compound & space group & system & theory & remark & result \\
\hline
tin diiodide & - & nanosheet & PET-MAD-S 1.6 (machine-learned potential) & - & lowest zone-center optical phonon frequency (negative if imaginary) 57.03 cm-1 \\
TiCrC2 & R-3m & -1.2% uniaxial strain along [0001] & DFT-PBEsol & - & lowest zone-center optical phonon frequency (negative if imaginary) 186.0 cm-1 \\
MgLu2O4 & I4/mmm & at 3 GPa & DFT-PBE & doubtful & lowest zone-center optical phonon frequency (negative if imaginary) -169.1 cm-1 \\
cubic ScGa3N4 & Pm-3m & - & GFN1-xTB (tight binding) & - & lowest zone-center optical phonon frequency (negative if imaginary) 104.5 cm-1 \\
orthorhombic TaTiSi2 & Cmmm & - & PET-OMat-S (machine-learned potential) & - & lowest zone-center optical phonon frequency (negative if imaginary) -31.81 cm-1 \\
Al3P2As & P3m1 & -2.4% biaxial strain in the (0001) plane & DFT-PBEsol & - & lowest zone-center optical phonon frequency (negative if imaginary) 71.42 cm-1; average ε∞ 8.679 \\
cubic Li4NBr & P-43m & - & DFT-PBEsol & - & lowest zone-center optical phonon frequency (negative if imaginary) 71.39 cm-1; birefringence Δn (ne − no) 0.000 \\
HfZrN2 & P4/mmm & - & DFT-PBEsol & - & lowest zone-center optical phonon frequency (negative if imaginary) 177.6 cm-1 \\
rhombohedral Mn2SnTiO6 & R3 & - & rigid-ion Morse (force field) & - & lowest zone-center optical phonon frequency (negative if imaginary) 160.1 cm-1 \\
rhombohedral NaTlF4 & R-3m & - & PET-MAD-S 1.6 (machine-learned potential) & - & lowest zone-center optical phonon frequency (negative if imaginary) 103.8 cm-1 \\
1T-TiSe2 & P-3m1 & -0.75% biaxial strain in the (0001) plane & PBE+D3(BJ) & - & lowest zone-center optical phonon frequency (negative if imaginary) 140.5 cm-1 \\
vacancy-ordered double perovskite Cs2SnCl6 & Fm-3m & - & DFT-r2SCAN & - & lowest zone-center optical phonon frequency (negative if imaginary) 50.79 cm-1 \\
AgCuCr2O4 & C2/m & - & SevenNet-l3i5+D3(BJ) (machine-learned potential) & - & lowest zone-center optical phonon frequency (negative if imaginary) 74.29 cm-1 \\
tetragonal Na2MgZnAs2 & P-4m2 & biaxially strained by +2% in the (001) plane & DFT (LDA) & - & lowest zone-center optical phonon frequency (negative if imaginary) 99.15 cm-1 \\
Mg2Cd2Se3Te & Cm & - & PET-OMat-S (machine-learned potential) & - & lowest zone-center optical phonon frequency (negative if imaginary) 35.73 cm-1 \\
Ga2TeSe & P-3m1 & +1.2% biaxial strain in the (0001) plane & PET-OMAD-S+D3(BJ) (machine-learned potential) & - & lowest zone-center optical phonon frequency (negative if imaginary) 15.29 cm-1 \\
trigonal tellurium & P3121 & at a pressure of 4 GPa & PBE+D3 & - & lowest zone-center optical phonon frequency (negative if imaginary) 77.53 cm-1 \\
monoclinic Sc3InN4 & C2/m & - & DFT-PBE & - & lowest zone-center optical phonon frequency (negative if imaginary) 128.8 cm-1; average ε∞ 9.673; mean long-wavelength refractive index 3.110 \\
hcp Hf & P63/mmc & -0.75% biaxial strain in the (10-10) plane & DFT-PBE & - & lowest zone-center optical phonon frequency (negative if imaginary) 75.22 cm-1 \\
tetragonal Be12Pt & I4/mmm & - & DFT (LDA) & doubtful & lowest zone-center optical phonon frequency (negative if imaginary) 140.8 cm-1 \\
rhombohedral AlGaF6 & R-3 & biaxially strained by +2.25% in the (0001) plane & DFT-PBE & - & lowest zone-center optical phonon frequency (negative if imaginary) 76.39 cm-1; average ε∞ 2.073; mean long-wavelength refractive index 1.440; birefringence Δn (ne − no) -0.002 \\
orthorhombic strontium hydride & Pnma & with the lattice vectors of BaH2 & DFT-PBEsol & - & lowest zone-center optical phonon frequency (negative if imaginary) 50.95 cm-1; average ε∞ 4.084; mean long-wavelength refractive index 2.021 \\
orthorhombic GeSi2 & Imm2 & at a pressure of 1 GPa & PET-OMAD-S (machine-learned potential) & - & lowest zone-center optical phonon frequency (negative if imaginary) 94.82 cm-1 \\
tetragonal MnFe2Pd4Ni5 & P4mm & - & PET-OMat-S (machine-learned potential) & - & lowest zone-center optical phonon frequency (negative if imaginary) 89.25 cm-1 \\
cubic calcium tin oxide & - & - & DFT-PBEsol & - & lowest zone-center optical phonon frequency (negative if imaginary) -143.0 cm-1 \\
tetragonal KLiSnN2 & P-4m2 & - & DFT-PBEsol & - & lowest zone-center optical phonon frequency (negative if imaginary) 90.22 cm-1 \\
tetragonal NiCuAl2 & P4/mmm & biaxially strained by -4.5% in the (110) plane & DFT-PBE & - & lowest zone-center optical phonon frequency (negative if imaginary) 137.3 cm-1 \\
monoclinic SnGe10Si & Pm & - & PET-OMAD-S (machine-learned potential) & - & lowest zone-center optical phonon frequency (negative if imaginary) 40.20 cm-1 \\
S & P3221 & -3% uniaxial strain along [1-100] & PET-MAD-S 1.6+D3(BJ) (machine-learned potential) & - & lowest zone-center optical phonon frequency (negative if imaginary) 120.0 cm-1 \\
cubic titanium orthosilicate & F-43m & - & MACE-MPA-0+D3(BJ) (machine-learned potential) & - & lowest zone-center optical phonon frequency (negative if imaginary) -76.32 cm-1 \\
2H beta-gallium(II) selenide & - & - & PBE+D3(BJ) & - & lowest zone-center optical phonon frequency (negative if imaginary) 19.57 cm-1 \\
trigonal AlCu2InO4 & P-3m1 & biaxially strained by -2.4% in the (0001) plane & PBE+D3(BJ) & - & lowest zone-center optical phonon frequency (negative if imaginary) 35.27 cm-1 \\